Simulation summary

Within r2SCAN ΔSCF, an In atom (neighbours O at 2.16, 2.16, 2.24, 2.25 and 2.34 Å; H at 1.87 Å; nearest metal Zn at 3.15 Å; 1.87 Å from the defect) at an O vacancy holding two H (charge 0; as two H on metals; the missing O was bonded to 3 In; nearest metals In at 1.8 Å, In at 2.2 Å, In at 2.3 Å, In at 3.1 Å and In at 3.3 Å) in amorphous InZnO_x (In/Zn = 5/1) (remark: not checked against measurements; a learned potential made the glass; includes a lasting rearrangement of the glass) is found to have an In 3d binding energy relative to the average for indium in the defect-free film of 0.19 eV.
A Si atom (in Cl3Si; bonded to 3 Cl, and to O of the surface) of the adsorbed product of the step Si2Cl6 → SiCl3* + SiCl3* (SiCl3 = trichlorosilyl) on bare (110)-oriented surface of rutile-structured TiO2 (coverage 0.87 per nm²) was studied in HSE06 ΔSCF on r2SCAN+rVV10 geometries (remark: its lab check passed, but had no case like this; the product may have lower forms), where its BE(Si 2p3/2) relative to E_vac of the surface prior to adsorption (single-line experimental calibration) equals 108.95 eV.